Calculated properties

| crystal | symmetry | case | functional | remark | result | expt. |
|---|---|---|---|---|---|---|
| FeB-type TiSi | - | (001) facet, 4.9 Å film | rev-vdW-DF2 | - | computed energy band gap 0.00 eV | bulk TiSi (Pnma): band gap 0 eV (metallic, no gap) |
| Sc2GaAlO6 | R3 | Hf substituting for Sc (site 1 of 2), 1 in 8 | DFT-r2SCAN | doubtful: the moment doesn't fit the electron count, so bands are partly filled on this k-mesh | net spin magnetization integrated over the cell 0.692 μB; maximum local spin moment 0.079 μB | - |
| Ni2Cu3 intermetallic | C2/m, No. 12 | (100) facet, 3.6 Å film | DFT-PBEsol | - | surface energy γ 2.22 J/m^2 | - |
| GaAl intermetallic | C2/m, No. 12 | (100) facet, 18.9 Å film | DFT-r2SCAN | doubtful: it includes the strain energy of another functional's geometry | surface energy γ 0.65 J/m^2 | - |
| In2Ga2AlAs5 (indium gallium aluminum arsenide) | Cm, No. 8 | - | DFT-r2SCAN | doubtful: it includes the strain energy of another functional's geometry | formation energy from the elements -0.45 eV per atom | - |
| Al5P4As | I-4 | - | DFT-PBE | - | elastic stiffness coefficient c13 58.82 GPa; elastic stiffness coefficient c33 121.0 GPa; elastic stiffness coefficient c44 58.38 GPa; Voigt-Reuss-Hill Poisson ratio ν_VRH 0.261; Vickers hardness (empirical model) 6.846 GPa; speed of sound (longitudinal, polycrystalline) 7.356 km s⁻¹ | - |
| Zn3Cd2S3Te2 | R3m, No. 160 | - | SevenNet-l3i5 (machine-learned potential) | - | formation energy from the elements -0.55 eV per atom | - |
| In2SiGeO7 | Cm, No. 8 | - | MACE-MPA-0 (machine-learned potential) | - | transverse acoustic velocity vT in polycrystalline form 3.171 km s⁻¹; Debye temperature (elastic) 450.4 K | - |
| B2PN | - | nanosheet | DFT-PBEsol | - | electron affinity χ 3.24 eV | - |
| InGaAl4As4Sb2 | Cm | - | PBE0@PBE | - | computed energy band gap 2.12 eV | - |
| As3N5 | Imm2 | - | SevenNet-0 (machine-learned potential) | - | G_Hill 54.27 GPa; Young's modulus (Voigt–Reuss–Hill average) 129.1 GPa; maximum zone-centre vibrational frequency of the computational cell 882.8 1/cm; Voigt-Reuss-Hill Poisson ratio ν_VRH 0.190; speed of sound (longitudinal, polycrystalline) 5.275 km s⁻¹; transverse acoustic velocity vT in polycrystalline form 3.265 km s⁻¹ | - |
| Ge3Si3N8 | C2, No. 5 | neutral Si self-interstitial (Si_i), 28-atom cell | DFT-PBEsol | - | greatest distance moved by any host atom 1.079 Å | - |
| W2Mo intermetallic | Cmme, No. 67 | (110) facet, 3.8 Å film | DFT-r2SCAN | doubtful: it includes the strain energy of another functional's geometry | surface energy γ 3.46 J/m^2 | - |
| wurtzite SnC | P63mc | (11-20) surface, 5.3 Å film, hydrogen-capped | HSE06@PBE | - | computed lowest direct bandgap 4.060 eV | - |
| K4SbP2 | Cmcm | - | DFT-PBE | - | mass density 2.364 g/cc; mean NN distance 3.045 Å; a 5.083 Å; b-axis length 12.00 Å; unit-cell parameter c 15.67 Å; mean nearest-neighbor distance dNN(Sb) 2.516 Å | - |
| HfTiN2 (hafnium titanium nitride) | P4/mmm, No. 123 | - | DFT-PBE | - | cell volume per atom 10.8 A^3/atom | - |
| Ge3N4 | - | (0001) film, about 8 Å thick, with Sb for the outermost N | PBE0@PBE | - | electron affinity χ 4.11 eV | - |
| Mo4S3Se4Te | P3m1, No. 156 | neutral Mo-on-S antisite defect (Mo_S) (site 1 of 3), 36-atom cell, from the pure elements | PET-OMat-S (machine-learned potential) | doubtful: it includes the strain energy of another functional's geometry | defect formation enthalpy ΔHf 4.45 eV | - |
| CuAu2 intermetallic | C2/c, No. 15 | (001) facet, 11.4 Å film | EAM (force field) | - | surface energy γ 1.28 J/m^2 | - |
| Pb2SSe | R-3m | (11-20) surface, 8.5 Å film | SevenNet-0 (machine-learned potential) | - | surface energy γ 0.22 J/m^2 | - |
| In2GaAlO6 (indium gallium aluminum oxide) | R-3, No. 148 | - | SevenNet-0+D3(BJ) (machine-learned potential) | - | elastic stiffness coefficient c44 66.68 GPa; Voigt-Reuss-Hill Poisson ratio ν_VRH 0.281; speed of sound (longitudinal, polycrystalline) 6.210 km s⁻¹; transverse acoustic velocity vT in polycrystalline form 3.429 km s⁻¹; Debye temperature (elastic) 516.0 K | - |
| 6H-Ta2Ba4O9 | P6_3/m, No. 176 | Ti-on-Ta substitution (Ti_Ta), 1 in 4 | DFT-PBEsol | doubtful | net spin magnetization integrated over the cell 1 μB | - |
| Sn3Si15Ge16Sb2 | R3m, No. 160 | far pair | SevenNet-0 (machine-learned potential) | - | defect–defect interaction energy (negative if attractive) -0.073 eV | - |
| stannite SnCoCu2S4 | - | neutral Sn self-interstitial (Sn_i), 32-atom cell, from the pure elements | DFT-r2SCAN | doubtful: it includes the strain energy of another functional's geometry | defect formation enthalpy ΔHf 3.86 eV | - |